## amorphous InGaZnO4 quenched at 3 K/ps, Ga atom (neighbours O at 1.81, 1.82, 1.88 and 1.92 Å; nearest metal Zn at 3.05 Å; 2.86 Å from the defect) at interstitial H (charge +1; as a hydroxyl; nearest metals Zn at 2.5 Å, In at 2.6 Å, Ga at 2.9 Å, Zn at 2.9 Å and Zn at 3.1 Å)
LAK ΔSCF on r²SCAN geometries results
remark: not checked against measurements; a learned potential made the glass; includes a lasting rearrangement of the glass; without the cell's charged background, about 0.2 eV higher per unit of positive charge
core-level Ga 2p binding-energy shift (relative to its element's mean in the defect-free film): 0.04 eV